Compound & Space group & System & Theory & Result \\
\hline
full-Heusler Co2FeGe & - & (1 1 0) face & r²SCAN & surface energy 1.99 J/m² \\
Sc3Zr2Ni5Sn5 & Imm2 & - & r²SCAN & magnetic moment 0.00 μB per atom \\
ordered Ge0.0625Si0.9375C & Pmm2 & - & r2SCAN+rVV10 & computed band gap 1.62 eV \\
CsSe4S5 & P-1 & - & GGA-PBEsol & volume 27.0 Å³ per atom \\
Sc3HfN4 & Pm-3m & - & r²SCAN & bulk modulus 234 GPa \\
Li2MgGeTe4 & Pmn21 & - & r²SCAN & volume 31.3 Å³ per atom \\
Rh4CuIn5 & P4/m & (2 1 0) face & r2SCAN+rVV10 & work function 4.46 eV \\
Sr4SnN4 & P-1 & Na substitutional on Sr & r2SCAN, against HSE06's band edges & defect's donor level, below the conduction-band bottom 0.88 eV; defect's deepest level, from the nearer band edge 0.77 eV; dopant acceptor level above the valence-band top 0.77 eV \\